Computed values

r2SCAN run on ThCu2 (P6/mmm) finished: plasma energy = 4.8 eV, root mean square Fermi speed = 0.52 ×10⁶ m/s, states of both spins at Fermi level = 0.61 per eV per atom, electron phonon coupling lambda = 0.48, transport electron phonon coupling = 0.49, phonon energy below which half of the transport coupling lies = 10 meV
r2SCAN run on La3O3S (R-3) finished: hole Frohlich coupling = 2.51, hole polaron binding = 129 meV, mean longitudinal polar phonon = 50 meV